crystal; symmetry; case; functional; lowest Γ-point phonon frequency excluding acoustic modes (imaginary reported as negative) [cm-1]
ordered Sc0.5In0.5N; C2/m; -1.5% biaxial strain in the (001) plane; PET-MAD-S 1.6 (machine-learned potential); 140.3
Ni1 Pt1 Si2; Pmc2_1; at 15 GPa; DFT-PBEsol; 94.80
Cd2 Co1; Fddd; -; PET-OMat-S (machine-learned potential); 41.32
TaNbSe3; P21/m; -; PET-OMAD-S (machine-learned potential); 76.19
scandium oxide (Sc2O3); R-3c; -3% uniaxial strain along [1-100]; rigid-ion Morse (force field); 260.8
ScAlO3; R3m; -; MACE-MPA-0 (machine-learned potential); 192.2
C14 TaMn2; -; -0.8% biaxial strain in the (0001) plane; CHGNet 0.3.0 (machine-learned potential); 34.71
CuAu-I ordered InGaAs2; P-4m2; +3% uniaxial strain along [110]; DFT-r2SCAN; 64.61